First-principles data

With r2SCAN+rVV10, we obtain for BiPtTiO$_6$ (space group P2$_1$/c) a formation energy per atom of -1.71 eV atom⁻¹.